DFT results

At the revPBE level, tetragonal LaMnAu2 (P4/mmm) (+2% biaxial strain in the (001) plane, other dimensions held) shows an electronic DOS in a window of about ±0.2 eV centered on the Fermi energy of 0.695 states/eV per atom, an average v_F of 4.207 10⁵ m/s, a near-E_F spin polarization of -26.89 % and a maximum local spin moment of 3.967 μB.